Simulation summary

Task: estimate the HSE06//r2SCAN+rVV10 result for a rearranged form of α-cristobalite SiO2(101) with NH2, after replacing 4.9 NH2 per nm² by Cl (1.63 nm² supercell) (remark: the surface is metastable, as it has a lower form).
Answer: change in vacuum level on surface modification, aligned to the potential in the slab interior 2.13 eV

Q: What does r²SCAN give for a Ga atom (with a share of the trapped electrons; neighbours O at 1.90, 1.94 and 1.97 Å; nearest metal In at 2.71 Å; 1.58 Å from the defect) at an O vacancy holding one H (charge -1; as H on metal; the missing O was bonded to 1 In and 2 Ga; nearest metals Ga at 1.6 Å, In at 1.6 Å, Ga at 2.2 Å, In at 3.1 Å and Ga at 3.6 Å) in amorphous InGaZnO<sub>4</sub> generated with a cooling rate of 3 K/ps (remark: such values missed their lab check; a learned potential made the glass; metals trap two of the electrons, and in HSE06 such forms are almost never as stable as charge +1)?
A: The ⁷¹Ga NMR quadrupolar coupling parameter C_Q is -22.0 MHz and the asymmetry parameter η of the electric field gradient tensor is 0.06.

Task: estimate the r2SCAN+rVV10 result for the etch step (*N)2(*NH)SiF + COF2(g) → (*N)2SiF2 + *NH(COF) (COF2 breaking the Si-N back bond (to *NH)) on β-Si<sub>3</sub>N<sub>4</sub>(0001) with 6.0 × 10^14 cm⁻² NH<sub>2</sub> and 6.0 × 10^14 cm⁻² NH (1.50 nm² supercell) (remark: not checked against measurements; other bonds change too).
Answer: ΔE<sub>rxn</sub> (separated reactants → product, most favourable site found) 0.60 eV

Task: estimate the PBEsol result for perovskite CaTiO3 ((001) film at -1% biaxial strain, space group Pm, pseudocubic axes a ≤ b, single domain at 0 K and fixed strain) (remark: the same calculation in r2SCAN+rVV10 missed its lab check; functionals disagree on whether it's polar; seems to include a switch that may be irreversible; the cell is polar, so this may be a frozen ferroelectric's response; r2SCAN+rVV10 missed a lab check of how strain shifts anatase's soft mode; r2SCAN+rVV10 overestimates undoped CaTiO3's permittivity).
Answer: out-of-plane induced polarization at 1 MV/cm (softer sense) 37.90 μC/cm2 and out-of-plane energy storage density at 1 MV/cm (softer polarity) 3.34 J/cm³

Q: What does r2SCAN on r2SCAN+rVV10 geometries give for a surface Ru atom (bonded to O and 9 Ru, and to 2 C of the adsorbate; 0.9 Å below the adsorbate-free surface's top heavy atom) beside the adsorbed product of the step Ru(dmbd)(CO)3 → Ru(dmbd)(CO)2* + CO* (dmbd = 2,3-dimethylbutadiene) on Ru(0001), with a quarter layer of O in hcp hollows (2×2) (coverage 0.99 per nm²) (remark: the product may have lower forms)?
A: The ground-state q<sub>Bader</sub>(Ru) is 0.39 e and the final-state partial charge on Ru from Bader analysis, including the charge of the core hole is 0.06 e.

Q: What does r2SCAN+rVV10 give for Sn on W's site in 2H-WS2 (space group P63/mmc)?
A: The QTAIM charge of the Sn atom with the defect in the -1 charge state is 1.63 e and the QTAIM charge of the Sn atom with the defect in the -2 charge state is 1.66 e.

Q: What does transition-state theory on RPBE//r2SCAN+rVV10 give for the reaction Si-H* + InMe3 → Si-InMe2* + CH4 (ligand exchange on a hydrogen-ended surface) on Si(111), with one H on each top Si atom (1.15 nm² cell) (remark: not checked against measurements)?
A: The log10 of the gas-surface reaction rate per available site (s⁻¹) at a reactant partial pressure of 1 Torr and 100 °C is -20.7, the log10 of the gas-surface reaction rate per available site (s⁻¹) at a reactant partial pressure of 1 Torr and 200 °C is -16.2, the log10 of the gas-surface reaction rate per available site (s⁻¹) at a reactant partial pressure of 1 Torr and 300 °C is -13.3 and the log10 of the gas-surface reaction rate per available site (s⁻¹) at a reactant partial pressure of 1 Torr and 400 °C is -11.2.

Task: estimate the r2SCAN+rVV10 result for the reaction MeSO3H → O3SMe* + H* (by O-H scission; MeSO3H = methanesulfonic acid) on amorphous HfO<sub>2</sub> surface with an OH density of 6.7 nm⁻² (surface cell area 1.19 nm²) (remark: one patch of a glass that a learned potential made).
Answer: H–O bond length of the newly formed bond in the product 0.98 Å and O–Hf bond length of the newly formed bond in the product 2.27 Å